Calculated properties

Y$_{4}$Ir$_{7}$Ge$_{6}$ [Im-3m] was studied in DFT-r2SCAN, where its density of states within about 0.4 eV of the Fermi level equals 0.348 states/eV per atom.
Within DFT-r2SCAN, Hf$_{2}$NiSi$_{3}$ [Fmmm] is found to have a density of states within about 0.4 eV of the Fermi level of 0.240 states/eV per atom.
The neutral cobalt self-interstitial (Co$_\text{i}$) in CoAl$_{2}$ [P4/mmm] (periodic cell with 24 atoms) was studied in WC, where its density of states within about 0.4 eV of the Fermi level equals 0.453 states/eV per atom.
Zr3IrRhAuZn3 [P3] was studied in r2SCAN+SOC, where its density of states within about 0.4 eV of the Fermi level equals 0.575 states/eV per atom.
Within r2SCAN+SOC, Nb$_{4}$FeP [P4/mcc] is found to have a density of states within about 0.4 eV of the Fermi level of 0.880 states/eV per atom.
The neutral hafnium vacancy (V$_\text{Hf}$) in CrTiHfN$_{3}$ [P3m1] (periodic cell with 24 atoms) was studied in DFT-r2SCAN (remark: not the ground state), where its density of states within about 0.4 eV of the Fermi level equals 0.252 states/eV per atom, its spin polarisation near the Fermi level equals -11.66 % and its largest spin moment on one atom equals 2.489 μB.
ordered ScSe$_{0.8}$S$_{0.2}$ [I4/m] was studied in DFT-r2SCAN (remark: doubtful: the average over energy may be far from the value at the Fermi level itself, and can even change the other way), where its density of states within about 0.4 eV of the Fermi level equals 0.487 states/eV per atom.
ZrIr5P [P4/mmm] was studied in DFT (LDA), where its density of states within about 0.4 eV of the Fermi level equals 0.612 states/eV per atom.
A neutral zirconium-on-aluminum antisite defect (Zr$_\text{Al}$) (14-fold site) in ZrFe$_{4}$Al$_{8}$ [C2/m] (periodic cell with 26 atoms) was studied in DFT-HSE06, where its density of states within about 0.4 eV of the Fermi level equals 0.315 states/eV per atom, its spin polarisation near the Fermi level equals -18.74 %, its net spin moment of the cell equals 16.34 μB and its largest spin moment on one atom equals 2.573 μB.
NbCr2Se6 [C2/m] was studied in rev-vdW-DF2, where its density of states within about 0.4 eV of the Fermi level equals 0.502 states/eV per atom, its spin polarisation near the Fermi level equals 28.78 % and its largest spin moment on one atom equals 2.506 μB.
A neutral aluminum-on-lanthanum antisite defect (Al$_\text{La}$) in LaTiAlGe$_{2}$ [I-4m2] (periodic cell with 25 atoms) was studied in DFT-HSE06, where its density of states within about 0.4 eV of the Fermi level equals 0.478 states/eV per atom.
Within DFT-PBEsol, Pt substituting for Ni in Ir4NiCuGa2 [P4/mmm] (1 in 4) is found to have a density of states within about 0.4 eV of the Fermi level of 0.860 states/eV per atom, a spin polarisation near the Fermi level of -5.93 %, a net spin moment of the cell of 4.311 μB and a largest spin moment on one atom of 0.716 μB.
Within BEEF-vdW, Ca$_{2}$IrPd$_{3}$Ga$_{4}$ [P-4m2] is found to have a density of states within about 0.4 eV of the Fermi level of 0.433 states/eV per atom.
Ta$_{3}$Ti$_{2}$Tl$_{3}$ [Amm2] was studied in DFT-PBEsol, where its density of states within about 0.4 eV of the Fermi level equals 0.769 states/eV per atom.
Within DFT-r2SCAN, a lanthanum substitutional on calcium (La$_\text{Ca}$) in CaPd$_{4}$P$_{2}$ [P4$_{2}$/mnm] (1 in every 4 substituted) is found to have a density of states within about 0.4 eV of the Fermi level of 0.513 states/eV per atom.
Within HISS, the neutral magnesium self-interstitial (Mg$_\text{i}$) in Mg$_{3}$Zr [P4/mmm] (periodic cell with 32 atoms) is found to have a density of states within about 0.4 eV of the Fermi level of 0.430 states/eV per atom.
A phosphorus substitutional on oxygen (P$_\text{O}$) (next to 6 La) in La$_{3}$CdO$_{4}$ [Pm-3m] (25% P doping) was studied in LAK, where its density of states within about 0.4 eV of the Fermi level equals 0.364 states/eV per atom.
Pt$_{2}$Pd$_{3}$ [I4/mmm] was studied in HSE12s, where its density of states within about 0.4 eV of the Fermi level equals 1.173 states/eV per atom.
Y$_{2}$RuPt$_{3}$Ga$_{4}$ [P-4m2] was studied in DFT-HSE06, where its density of states within about 0.4 eV of the Fermi level equals 0.392 states/eV per atom.
Within DFT-r2SCAN, the neutral germanium vacancy (V$_\text{Ge}$) in LaIrGe [P6$_{3}$/mmc] (periodic cell with 24 atoms) is found to have a density of states within about 0.4 eV of the Fermi level of 0.729 states/eV per atom.
Within r2SCAN+D3(BJ)-ATM, the neutral niobium self-interstitial (Nb$_\text{i}$) in Sr$_{3}$Nb$_{2}$O$_{7}$ [I4/mmm] (periodic cell with 24 atoms) is found to have a density of states within about 0.4 eV of the Fermi level of 0.353 states/eV per atom.
Within r2SCAN+rVV10, V$_{3}$Te$_{2}$ [Fmmm] is found to have a density of states within about 0.4 eV of the Fermi level of 0.684 states/eV per atom.
A copper substitutional on gold (Cu$_\text{Au}$) in Nb$_{3}$Au$_{2}$ [I4/mmm] (1 in every 10 substituted) was studied in DFT-PBEsol, where its density of states within about 0.4 eV of the Fermi level equals 0.644 states/eV per atom.
In substituting for Hg (9-fold site) in Ca5Hg3 [Fmmm] (1 in 12) was studied in DFT-PBEsol, where its density of states within about 0.4 eV of the Fermi level equals 0.904 states/eV per atom.